Calculated properties

DFT (r2SCAN) run on TiCoIrIn (F-43m), 193Ir Mössbauer spectrum finished: Ir IS vs. Ir metal = 0.50 mm/s